Calculated properties

formula  symmetry  functional  mean bond length at the Ga site for 12-fold coordination [Å]
Pt6ZnGa  Cmmm  r2SCAN  2.767